Pt substituting for Au in Hf3Co2Au3 (P-62m) (1 in 9) was studied in MACE-MPA-0 (machine-learned potential), where its ΔE_sub equals -0.90 eV.

When GaAs (F-43m) is measured, the Poisson's ratio is 0.24, the longitudinal speed of sound is 5.12 km/s, the transverse speed of sound is 3.35 km/s (single crystal, 300 K, piezoelectrically active shear mode) and the Debye temperature is 360 K (effective value at 300 K). Within DFT (r2SCAN), wurtzite GaAs (P6₃mc) is found to have an elastic stiffness constant C44 of 38.72 GPa, a ν_VRH of 0.232, a longitudinal sound velocity vl (polycrystalline) of 5.046 km/s, a transverse sound velocity vt of the polycrystalline aggregate of 2.982 km/s and a Debye characteristic temperature from elastic data of 347.0 K.

Within r2SCAN+D3(BJ)-ATM, S substituting for Br (site 1 of 3) in Rb2CuBr3 (Pnma) (1 in 24) (remark: doubtful: it includes the strain energy of another functional's geometry) is found to have a ΔE_sub of 2.04 eV.

Within hybrid DFT (HSE06), the (112̄0) facet of Ti₄Mg₂CN (P3̄m1) (d_slab = 7.6 Å) is found to have a density of states within about 0.2 eV of the Fermi energy of 0.505 states/eV per atom.

Neutral Ga on the P site (GaP) (site 2 of 2) in Al₅GaP₃Sb₃ (Pmm2) (24-atom simulation cell, with respect to the elemental phases) was studied in rev-vdW-DF2 (remark: doubtful: it includes the strain energy of another functional's geometry), where its E_form equals 2.70 eV.

Neutral interstitial Se (Seᵢ) in CuAsSe₂ (Pnma) (calculated in a cell of 32 atoms) was studied in DFT (LDA), where its calculated ε(lowest unoccupied) − ε(highest occupied) equals 0.174 eV.

Within optPBE-vdW, Ti₂Mg₂BaO₇ (Cmm2) (remark: doubtful) is found to have a CBM effective mass of 1.27 mₑ.

A neutral vacancy on the O sublattice (v(O)) (site 1 of 2) in VMo₂O₆ (P4₂/mnm) (36-atom simulation cell, with respect to the elemental phases) was studied in hybrid DFT (HSE06) (remark: doubtful: it includes the strain energy of another functional's geometry), where its E_form equals 4.28 eV.